Computed values

Q: What does HSE06 give for Sn4AsIBr4 (Cm)?
A: The highest Gamma-point phonon wavenumber of the calculated cell is 165.2 cm⁻¹ and the excess enthalpy over a mechanical mixture of C2/m Sn₄AsI₅ and C2/m Sn₄AsBr₅ is 1.078 meV/atom.